1. α-Al2O3 (space group R-3c), F-Zn pair (F_O–Zn_Al), charge -1, spin 1/2, about C1 symmetry, nucleus: O with 3 Al at 1.81 to 1.90 Å and 1 Zn at 1.93 Å, 1.93 Å from the atom with the most spin: r²SCAN on HSE06 geometries (remark: this charge is never the stable one; in a test radical the isotropic part was over 25% off the all-electron value) isotropic hyperfine parameter a for ¹⁷O -71.6 MHz, ¹⁷O anisotropic HFCC A_aniso (A∥ = A_iso + 2A_aniso) -6.81 MHz
2. α-cristobalite SiO2(101) surface with 4.9 single silanol groups per nm², band of the C-H stretch of CH3 bonded to N (one mode per cell) at the reacting site after the step O-H* + HfCp(NMe2)3 → O-Hf(NMe2)3* + CpH, 1.6 nm² cell: r²SCAN+rVV10 (remark: the product may have lower forms) mean length of the bonds involved in the stretch 1.089 Å, bond-projected interatomic force constant in Cartesian coordinates 30.6 eV/Å²
3. reaction Rh(CH2CHCHCH2)(Cp)* → Rh(CH2CHCHCH)(Cp)* + H* on Rh(111) precovered with 10.2 O per nm², 1.57 nm² cell: harmonic transition-state theory on optB88-vdW//rev-vdW-DF2 (remark: the same calculation in rev-vdW-DF2 missed its lab check on clean surfaces' barriers; an adsorbate's ring lies on the surface, and has nearly left its metal; may be too fast, as any rise to the separated fragments isn't counted) 200 °C forward rate constant, log10(k/s⁻¹) 0.9, 300 °C forward rate constant, log10(k/s⁻¹) 3.3, 400 °C forward rate constant, log10(k/s⁻¹) 5.0
4. diamond-cubic Ge (space group Fd-3m), N on Ge's site next to Sn on Ge's site, net spin 1 μB at charge 0 and 0 μB at charge -1: HISS (remark: other motions may carry the capture; the carrier moves to other atoms on the way, and a lower barrier may exist; one vibration describes it poorly; such barriers missed their lab check, and real ones can be far lower) Marcus activation energy for electron capture by the defect in charge state 0 0.03 eV
5. bixbyite In2O3, Zn-Zn pair (Zn_In–Zn_In), charge 0, on the In site with 6 O at 2.13 to 2.23 Å, atom: O with 1 O at 1.52 Å, 1 Zn at 2.06 Å and 2 In at 2.43 to 2.45 Å, 2.1 Å from the defect: r²SCAN ΔSCF (remark: such values missed their lab check; less sure, as charge may have moved towards the hole) O 1s core-level binding energy shift from the defect-free crystal 2.02 eV, final-state relaxation contribution to the O 1s BE shift from the perfect-lattice value 0.09 eV
6. an extra H atom in amorphous W4N, mean over cells, no tunneling: r²SCAN + harmonic transition-state theory (remark: not checked against measurements; for H in metallic glasses such barriers are mostly above the measured ones; a learned potential made the glass; may be off by several orders of magnitude) decadic logarithm of the 25 °C diffusion constant in m²/s -23.1, decadic logarithm of the 100 °C diffusion constant in m²/s -19.7, decadic logarithm of the 400 °C diffusion constant in m²/s -13.8
7. AuAl2 (space group Fm-3m), unsupported Ø 0.96 nm nanowire with [100] axial orientation, made, 24 atoms per repeat, as Al16Au8, 300 K, current along the wire: PBEsol + non-self-consistent spin-orbit coupling on rescaled r²SCAN geometries (remark: not checked against measurements) ballistic conductance at E − EF = -0.2 eV 5.46 G₀, ballistic conductance at E − EF = -0.1 eV 4.69 G₀, ballistic conductance at E − EF = +0.1 eV 3.76 G₀, ballistic conductance at E − EF = +0.2 eV 3.13 G₀
8. H-terminated Si0.5Ge0.5(100)-(2×1), one H per dimer atom, with Cl replacing H at 6.5 nm⁻², recoil ejection of GeCl from the surface, kick along the outward normal to the group GeCl as a whole, which has 3 Ge-Si bonds to the surface and whose Ge lies 2.09 Å below the highest atom, 1.22 nm² cell at 0 K, one trajectory after a recoil of 7.902 eV: r²SCAN molecular dynamics potential energy gained by the system at time 163.43 fs 5.95 eV, potential energy gained by the system at time 211.13 fs 6.29 eV
9. a Si vacancy near the interface of Al2O3 on 4H-SiC(0001), 0.8 Å into the 4H-SiC from interface 1, the Si face, (0001), of 4H-SiC against Al2O3, at a site bonded to 3 C + 1 O: r²SCAN (remark: one site in one model; a metastable level in HSE06; includes a wider rearrangement of the stack; a broken-symmetry spin state; the same calculation in HSE06 missed its lab check) -1/-2 CTL referenced to the 4H-SiC VBM 1.40 eV
10. the reaction Al(N(CH3)2)3* + Ti(CH3)Cl3* → Al(N(CH3)2)3Cl* + Ti(CH3)Cl2* on Al-terminated Al3Ti(110): harmonic transition-state theory on optB88-vdW//rev-vdW-DF2 (remark: the same calculation in rev-vdW-DF2 missed its lab check on barriers) 200 °C forward rate constant per site at unit coverages, log10(k/s⁻¹) 0.3, 300 °C forward rate constant per site at unit coverages, log10(k/s⁻¹) 2.6, 400 °C forward rate constant per site at unit coverages, log10(k/s⁻¹) 4.3, log₁₀(k_−1/s⁻¹), reverse step, per site with θ = 1 for each reacting adsorbate, T = 300 °C 7.3
11. reaction Mo(PhEt)2* → Mo(PhEt)* + PhEt* on Mo(110) precovered with 9.1 NH per nm², 1.75 nm² cell, PhEt: ethylbenzene: harmonic transition-state theory on r²SCAN+rVV10//rev-vdW-DF2 (remark: the same calculation in rev-vdW-DF2 missed its lab check on clean surfaces' barriers; the layer has a lower arrangement that the search missed; the path may rise further; only an estimate, as no saddle converged; may be too fast, as any rise to the separated fragments isn't counted) log10 of the reactive sticking probability at 300 °C, assuming no blocking by the layer -8.3
12. As vacancy decorated with 2 H atoms in the interfacial region of Al2O3 on cation-terminated In0.5Ga0.5As(001), 2.0 Å into the In0.5Ga0.5As from interface 1, the upper cation-terminated (001) face of In0.5Ga0.5As against Al2O3: HISS (remark: one site in one model; a metastable level in HSE06; the passivant doesn't stay bonded at the defect; includes a wider rearrangement of the stack; its depth differs with its charge; the same calculation in HSE06 missed its lab check) ε(+5/+4) − E_VBM, In0.5Ga0.5As 0.31 eV, ε(+3/+2) − E_VBM, In0.5Ga0.5As 0.47 eV, ε(+2/+1) − E_VBM, In0.5Ga0.5As 0.08 eV
13. GaN(0001) with three Cl for every four top Ga atoms, reaction Ga(OH)* + Cl* + H2O(g) → Ga(OH)2* + HCl(g) at a top Ga atom (originally bonded to 3 N and 2 Cl), 1.05 nm² cell: HSE06-D3(BJ)//r²SCAN+rVV10 (remark: not checked against measurements; the polar slab has an unscreened field) energy change on ligand uptake 0.40 eV
14. pristine monoclinic ZrO2(-111), surface Zr atom (bonded to 6 O, and to As of the adsorbate; 1.1 Å below the adsorbate-free surface's top heavy atom) beside intact adsorbed AsH3, coverage 0.75 per nm²: PBEsol ΔSCF on r²SCAN+rVV10 geometries (remark: its lab check passed, but had no case like this; less sure for a transition metal in a compound) Zr 3d5/2 BE shift from the substrate signal 0.11 eV
15. amorphous GaZnO_x (Ga/Zn = 5/1), O atom (bonded to 2 Ga and 1 Zn at 1.82 to 2.05 Å), defect-free, quenched sample 8: r²SCAN with semicore states (remark: such values missed their lab check; a learned potential made the glass; the sign means little, as η is near 1) C_Q(¹⁷O) -4.90 MHz
16. non-crystalline In–Ga–Zn oxide with [In]:[Ga]:[Zn] = 2:3:1, O atom (bonded to 1 In and 2 Ga; 2.74 Å from the defect) (the higher in shift of 2 such) at interstitial H (charge -1; as H on metal; nearest metals In at 1.9 Å, In at 2.0 Å, Ga at 3.0 Å, Ga at 3.2 Å and In at 3.4 Å): r²SCAN (remark: not checked against measurements; a learned potential made the glass; the structure isn't a minimum in HSE06; usually not the lowest form at this charge; without the cell's charged background, about 0.2 eV higher per unit of positive charge; with the core hole its sign may differ) O 1s XPS binding energy shift (initial-state approximation) referenced to the mean of all O sites in the defect-free film 0.25 eV, O 1s BE shift (initial state only, same atom, defective minus pristine) 0.21 eV
17. the reaction H2O2* → OOH* + H* on Ir(111) precovered with 7.8 Cl per nm², 1.03 nm² cell: optB88-vdW//rev-vdW-DF2 (remark: the same calculation in rev-vdW-DF2 missed its lab check on clean surfaces' barriers; the layer rearranges into a higher form than its reference, and a lower one may exist; the search may have missed a lower arrangement of the layer; a reactant or product has no intact minimum) energy barrier for the surface reaction from the adsorbed initial state 1.01 eV, saddle-point energy with respect to the gaseous reactant 0.35 eV, change in transition-state energy from the clean surface, with both energies relative to the gas 0.43 eV
18. RuO4 adsorbed on Si(100)-(2×1), with one F on each dimer atom, coverage 0.85 per nm², reacted: split into RuO2 (on Si) and 2 × O (on Si), 2 Ru-O bonds opened: r²SCAN+rVV10 (remark: not checked against measurements; other products may be lower) reactive adsorption energy from the gas (negative if exothermic) -7.71 eV
19. the gas-phase protolysis PtHF5 + H2 → PtH2F4 + HF: r²SCAN-D4 on a saddle from the learned potential OrbMol-v2 (remark: not checked against measurements; DFT didn't confirm this saddle; a species has a lower, rearranged form; strong spin-orbit coupling is left out) transition-state electronic energy relative to the separated reactants, triplet path, step 1 of 2 52.3 kJ mol⁻¹
20. the gas-phase dissociative ionization e⁻ + Se(NH2)(OtBu) → Se(NH2)⁺ + OtBu + 2 e⁻: r²SCAN-D4//ωB97X-D3(BJ) (remark: not checked against measurements) thermodynamic energy threshold E_thr at 0 K 10.72 eV
21. the reaction CH3CH(CH3)NH2* → CH3CH(CH2)NH2* + H* on Al-terminated NiAl(100): rev-vdW-DF2 (remark: this method missed its lab check) energy barrier for the surface reaction from the adsorbed initial state 1.00 eV, saddle-point energy with respect to the gaseous reactant -0.51 eV
22. α-quartz GeO2 (space group P3121), Y-vacancy pair (Y_Ge–Vac_O), charge 0, spin 1/2, about C1 symmetry, nucleus: O with 2 Ge at 1.79 to 1.82 Å and 1 Y at 2.62 Å, part of the defect, 1.82 Å from the atom with the most spin: HSE06 (remark: this charge is never the stable one) atomic p spin population ρp (PAW sphere) 0.101 electrons
23. a 5-layer stack of BN in Ab Ca Ab Ca Ac stacking, sites lettered from the bottom, anions in capitals: rev-vdW-DF2 (remark: not checked against measurements; this method probably binds layers somewhat too strongly) interlayer adhesion energy per interface 21.30 meV/Å²
24. NaCl (space group Fm-3m), in shear on (111) along [11-2], other stresses relaxed: r²SCAN Na-Cl bond length (most elongated bond of this type) under a shear strain of 17.5% 2.933 Å, Na-Cl bond length (most elongated bond of this type) under a shear strain of 21% 2.970 Å, Na-Cl bond length (most elongated bond of this type) under a shear strain of 24.5% 3.010 Å